First-principles data

Calculations on the reaction O-H* + O-Hf(OH)3* → (O)2Hf(OH)2* + H2O (condensation; following O-H* + HfCl4 → O-HfCl3* + HCl and then O-HfCl3* + H2O → O-HfCl2(OH)* + HCl and then O-HfCl2(OH)* + H2O → O-HfCl(OH)2* + HCl and then O-HfCl(OH)2* + H2O → O-Hf(OH)3* + HCl; the grafted Hf is bonded to two O and one OH of the surface) on hydroxylated m-HfO2(-111) (2.3 terminal OH nm⁻², 2.3 bridging OH nm⁻²) (1.31 nm² cell) with HSE06-D3(BJ)//r²SCAN+rVV10 (remark: not checked against measurements) yield an Ea of 0.95 eV, a reverse activation energy from the adsorbed products of 0.16 eV and an Ea,overall incl. desorption (largest energy increase from any state to a later one) of 1.93 eV. With ωB97M-V//r²SCAN+rVV10, we obtain for the reaction O-H* + SiHCl3 → O-SiHCl2* + HCl on a-SiO2 with a surface OH coverage of 4.1 per nm² (1.45 nm² cell) (remark: r2SCAN+rVV10 missed its lab check on barriers; one patch of a glass that a learned potential made; the adsorbed and transition states count from slightly different forms of the surface; the reference surface relaxed to a lower form; the slab has a lower form) an activation energy Ea referenced to the adsorbed state of 0.86 eV. Calculations on the reaction N-H* + RuCpEt(CO)2 → N-RuEt(CO)2* + CpH (RuCpEt(CO)2 = dicarbonyl(cyclopentadienyl)(ethyl)ruthenium) on non-crystalline Si3N4 with 4.3 surface NH2 and 4.3 surface NH per square nanometer (1.16 nm² cell) with rev-vdW-DF2//r²SCAN+rVV10 (remark: r2SCAN+rVV10 missed its lab check on barriers; a higher saddle may lie on the way; its edge-sharing tetrahedra may be unusually reactive; one patch of a glass that a learned potential made; the slab has a lower form) yield an activation energy Ea referenced to the adsorbed state of 1.59 eV and a ΔE‡ relative to the separated reactants of 0.88 eV. With HSE06-D3(BJ)//r²SCAN+rVV10 with a ωB97M-V cluster correction, we obtain for the reaction GeCl4(g) → GeCl3* + Cl* (dissociative adsorption) at the two atoms of one dimer (bare Ge and bare Ge) on otherwise H-covered Si(001) with a (2×1) reconstruction (2.36 nm² cell) (remark: r2SCAN+rVV10 missed its lab check on barriers) an Ea (relative to the adsorbed state) of 0.29 eV, a ΔETS with reactants at infinite separation as reference of -0.28 eV, a reverse barrier height Eb,rev of 2.46 eV and a ΔE‡_overall, largest rise from any state to a subsequent one of 0.29 eV. With RPBE//r²SCAN+rVV10, we obtain for the reaction O-H* + (O)2MoF4* → (O)3MoF3* + HF (later ligand exchange; following O-H* + MoF6 → O-MoF5* + HF and then O-H* + O-MoF5* → (O)2MoF4* + HF; the grafted Mo is bonded to two O and one OH of the surface) on OH-terminated α-Al2O3(0001) with a bridging-OH coverage of 15.3 per nm² (1.37 nm² cell) (remark: r2SCAN+rVV10 missed its lab check on barriers) an Ea of 0.61 eV, a reverse activation energy from the adsorbed products of 0.44 eV and an Ea,overall incl. desorption (largest energy increase from any state to a later one) of 0.61 eV. Calculations on the reaction SiH2CH3* → SiH* + CH4(g) (elimination from an adsorbed fragment; the group's CH3 leaves with one of its own H atoms) at two bonded surface atoms (Ge-SiH2CH3 and Ge-H) on H-terminated Ge(110) except at the reaction site (1.36 nm² cell) with ωB97M-V//r²SCAN+rVV10 (remark: not checked against measurements) yield a forward barrier from the beginning of the reaction path of 2.95 eV and a reverse activation energy from the adsorbed products of 1.07 eV. With ωB97M-V//r²SCAN+rVV10 with a CCSD(T) cluster correction, we obtain for the reaction GaCl3(g) + H* → GaCl2* + HCl(g) (exchange with a surface group; the two bonds swap partners) at a surface Si atom on H/Si(110) (1.25 nm² cell) (remark: not checked against measurements; a higher saddle may lie on the way; other bonds change too) an Ea (relative to the adsorbed state) of 1.76 eV, a ΔETS with reactants at infinite separation as reference of 1.18 eV, a reverse activation energy from the adsorbed products of 1.16 eV and an Ea,overall incl. desorption (largest energy increase from any state to a later one) of 1.76 eV. Calculations on the reaction [C4H9S]* + Ru(chd)(CO)3 → [C4H9S]Ru(chd)(CO)2* + CO (Ru(chd)(CO)3 = tricarbonyl(1,3-cyclohexadiene)ruthenium) at a full inhibitor layer of butanethiol (bound by BuSH → C4H9S* + ½ H2; 5.6 per nm²) on TiN (100), bare (1.78 nm² cell) with rev-vdW-DF2//r²SCAN+rVV10 (remark: not checked against measurements; from a constrained structure, not a true saddle; its electronic state is in doubt; the reference layer relaxed to a lower form) yield an activation energy Ea referenced to the adsorbed state of 5.97 eV. With HSE06-D3(BJ)//r²SCAN+rVV10, we obtain for the ligand transfer F* + GaCl3 → Cl* + GaFCl2, which hands Cl to a top Zn atom (originally bonded to 4 F and 1 O) on fluorinated (10-10)-oriented wurtzite ZnO, fluorine areal density 11.9×10¹⁴ cm⁻² (1.34 nm² cell) (remark: r2SCAN+rVV10 missed its lab check on barriers; a higher saddle may lie on the way; a lower path may exist; a surface atom is also pulled from its site; the barrier may be largely the molecule's release from another site; the surface is metastable, as it has a lower form) an activation energy Ea, referenced to the adsorbed state of 0.65 eV, a saddle-point energy relative to the separated reactants of -0.49 eV and a reverse activation energy from the adsorbed products of 0.78 eV. Calculations on the reaction CH3* + H* → CH4(g) (recombinative desorption) at two bonded surface atoms (Ga-CH3 and As-H) on otherwise clean GaAs(111)A-2×2 (1.66 nm² cell) with r²SCAN+rVV10 (remark: this method missed its lab check on barriers; a higher saddle may lie on the way) yield an Ea of 1.50 eV and a reverse activation energy from the adsorbed products of 2.06 eV. With rev-vdW-DF2//r²SCAN+rVV10, we obtain for the reaction SiMe3(NEt2) → SiMe3* + NEt2* (SiMe3(NEt2) = (diethylamino)trimethylsilane) on bare W(110) (1.13 nm² cell) (remark: r2SCAN+rVV10 missed its lab check on barriers) an activation energy Ea referenced to the adsorbed state of 0.74 eV and a ΔE‡ relative to the separated reactants of -0.17 eV. With RPBE//r²SCAN+rVV10, we obtain for the reaction SiMe2(tBu)(NMe2) → C8H20NSi* + H* (by C-H scission; SiMe2(tBu)(NMe2) = (tert-butyl)(dimethylamino)dimethylsilane) on bare Cu(111) (0.88 nm² cell) (remark: r2SCAN+rVV10 missed its lab check on barriers) an activation energy Ea referenced to the adsorbed state of 1.08 eV and a ΔE‡ relative to the separated reactants of 1.55 eV. Calculations on the etch step CH3Cl(g) → CH3 (on 1 O) + Cl (on 1 W) (CH3Cl breaking its C-Cl bond) on clean (001) facet of m-WO3 (1.08 nm² cell) with rev-vdW-DF2//r²SCAN+rVV10 (remark: not checked against measurements) yield an activation energy Ea, referenced to the adsorbed state of 1.66 eV, a saddle-point energy relative to the separated reactants of 1.08 eV, a transition-state energy relative to the final state, ETS − EFS of 1.32 eV and a max_(i<j) (Ej − Ei) along the reaction path of 1.66 eV. Calculations on the reaction Si-O + H2O → Si-OH + H-O of one molecule with one Si-O bond in a-Si2N2O (mean over 3 typical bonds) with rev-vdW-DF2 on r²SCAN+rVV10 geometries (remark: barely checked against measurements; a learned potential made the glass; probably about 0.2 eV too low, to judge by coupled cluster on molecules; at some sites the attacked bond doesn't fully break; at some sites it includes the molecule's move from another atom, where it may react more easily) yield a barrier height from the molecule's lowest-energy configuration adjacent to the bond of 2.28 eV. With r²SCAN+rVV10, we obtain for the reaction Si2H6(g) → SiH3* + SiH3* (dissociative adsorption) at the two atoms of one dimer (bare Si and bare Si) on Si(001)-(2×1):H with one P atom in the nearest like top-layer position not directly bonded to the reaction site, which is itself not part of the H coverage (no H on P, 2.36 nm² cell) (remark: this method missed its lab check on barriers) an Ea (relative to the adsorbed state) of 0.52 eV, a ΔETS with reactants at infinite separation as reference of 0.05 eV, a reverse barrier height Eb,rev of 2.75 eV and a ΔE‡_overall, largest rise from any state to a subsequent one of 0.52 eV. Calculations on the reaction Al-N + NH3 → Al-NH2 + H-N of one molecule with one Al-N bond in a-AlN (at one 1.86 Å bond picked for a low transition state, with the attacked Al bonded to 4 N, and the leaving N to 4 Al at angles of 86°, 107° and 162° to the bond) with r²SCAN+rVV10 (remark: barely checked against measurements; a learned potential made the glass; other bonds change too; probably about 0.2 eV too low, to judge by coupled cluster on molecules; the search is unsure in glasses with a metal; includes the molecule's move from another atom, where it may react more easily; next to no barrier is left with zero-point energy; the attacked bond doesn't fully break) yield a barrier height from the molecule's lowest-energy configuration adjacent to the bond of 0.11 eV. Calculations on the reaction SiH2(g) + CH3* → CH2(SiH3)* (insertion in a surface bond) at a surface C atom on otherwise H-covered 4H-SiC(000-1) (a neighbouring C bears H, 0.98 nm² cell) with RPBE//r²SCAN+rVV10 (remark: not checked against measurements) yield an Ea (relative to the adsorbed state) of 0.84 eV and a reverse barrier height Eb,rev of 2.49 eV. Calculations on the reaction P-O + H2 → P-H + H-O of one molecule with one P-O bond in phosphosilicate glass with one P to eight Si (modelled as Si32P4O74) (at the bond with the lowest transition state found) with rev-vdW-DF2 on r²SCAN+rVV10 geometries (remark: barely checked against measurements; the glass is a bond-switching model; probably about 0.2 eV too low, to judge by coupled cluster on molecules; a higher saddle may lie on the way; the H passes by way of another atom) yield a barrier height from the molecule's lowest-energy configuration adjacent to the bond of 2.03 eV. Calculations on the reaction Ru(dmbd)(CO)3 → Ru(dmbd)(CO)2* + CO (Ru(dmbd)(CO)3 = tricarbonyl(2,3-dimethylbutadiene)ruthenium) on monoclinic ZrO2(-111), hydroxylated (4.5 bridging OH per nm²) (1.33 nm² cell) with ωB97M-V//r²SCAN+rVV10 (remark: r2SCAN+rVV10 missed its lab check on barriers) yield an activation energy Ea referenced to the adsorbed state of 1.47 eV and a ΔE‡ relative to the separated reactants of 0.45 eV. Calculations on the reaction P (second layer) + Ge (top layer) → P (top layer) + Ge (second layer) (direct exchange between the top two layers; the two bonded atoms swap places directly, with no adatom or vacancy to help) on clean Si(001)-2×1, with its top layer of Ge (2.36 nm² cell) with RPBE//r²SCAN+rVV10 (remark: not checked against measurements) yield an Ea of 1.65 eV and a reverse barrier height Eb,rev of 1.67 eV. With PBE0-D3(BJ) on r²SCAN+rVV10 geometries, we obtain for the reaction Si-O + HF → Si-F + H-O of one molecule with one Si-O bond in a-SiOC (9 at.% C, H-free, Si42C10O64 supercell) (at the bond with the lowest transition state found) (remark: barely checked against measurements; the glass is a bond-switching model; probably about 0.2 eV too low, to judge by coupled cluster on molecules) a barrier height from the molecule's lowest-energy configuration adjacent to the bond of 0.42 eV. With RPBE//r²SCAN+rVV10, we obtain for the reaction P (adatom) + As (top layer) → P (top layer) + As (adatom) (an adatom's exchange into the top layer) on clean InAs(110) surface (1.57 nm² cell) (remark: not checked against measurements; a lower path may exist) an Ea of 0.58 eV, a reverse barrier height Eb,rev of 0.65 eV and a ΔE‡_overall, largest rise from any state to a subsequent one of 0.64 eV. Calculations on the reaction Ti-O + H2O → Ti-OH + H-O of one molecule with one Ti-O bond in amorphous TiO2 (at the bond with the lowest transition state found) with rev-vdW-DF2 on r²SCAN+rVV10 geometries (remark: barely checked against measurements; a learned potential made the glass; probably about 0.2 eV too low, to judge by coupled cluster on molecules; the search is unsure in glasses with a metal; the attacked bond doesn't fully break) yield a barrier height from the molecule's lowest-energy configuration adjacent to the bond of 0.61 eV. Calculations on the reaction Al (adatom) + Si (top layer) → Al (top layer) + Si (adatom) (an adatom's exchange into the top layer) on clean 2×1 surface of pseudomorphic Si0.75Ge0.25(001) with the Si in-plane lattice parameter (in-plane strain −1.0%) (2.36 nm² cell) with HSE06-D3(BJ)//r²SCAN+rVV10 (remark: not checked against measurements; one random arrangement of the alloy) yield an Ea of 1.25 eV and a reverse barrier height Eb,rev of 1.02 eV. Calculations on the etch step HCl(g) → Cl (on 2 Ni) + H (on 1 Si) (HCl breaking its H-Cl bond) on uncovered (010) face of NiSi in the Pnma axis convention where b is the smallest lattice constant (1.13 nm² cell) with rev-vdW-DF2//r²SCAN+rVV10 (remark: not checked against measurements; the surface is metastable, as it has a lower form) yield an activation energy Ea, referenced to the adsorbed state of 0.00 eV, a saddle-point energy relative to the separated reactants of -0.32 eV, a transition-state energy relative to the final state, ETS − EFS of 1.06 eV and a max_(i<j) (Ej − Ei) along the reaction path of 0.00 eV. Calculations on the reaction NH3(g) + CH3* → NH2* + CH4(g) (exchange with a surface group; the molecule's H atom bonds to the surface group's C atom, and the rest of the molecule stays on the surface) at a surface Ga atom on otherwise H-covered GaN(0001), with one Sc atom in the nearest like top site that isn't bonded to the site (H on three top atoms in four, a neighbouring Ga bears H, 1.05 nm² cell) with rev-vdW-DF2//r²SCAN+rVV10 (remark: not checked against measurements; the barrier may be largely the molecule's release from another site; the surface rearranged as it relaxed) yield an Ea (relative to the adsorbed state) of 1.58 eV, a ΔETS with reactants at infinite separation as reference of 0.68 eV and a reverse activation energy from the adsorbed products of 0.23 eV. With r²SCAN+rVV10, we obtain for the reaction C3H9OSi* + H2 → C3H10OSi + H* at a full inhibitor layer of (dimethylamino)trimethylsilane (bound by SiMe3(NMe2) + H* → SiC3H9* + C2H7N; 3.9 per nm²) on amorphous Ta2O5 with 4.7 OH per nm² (1.27 nm² cell) (remark: this method missed its lab check on layers' densities and losses; one patch of a glass that a learned potential made; the slab has a lower form) an activation energy Ea referenced to the adsorbed state of 1.60 eV, a ΔE‡ relative to the separated reactants of 1.53 eV, a ΔEr for forming the adsorbed products from the non-interacting reactants of 1.50 eV, a net reaction energy with reactants and products at infinite separation of 2.20 eV, an overall reaction energy, separated reactants to separated products (annealed surface) of 1.68 eV and a by-product desorption energy of 0.70 eV.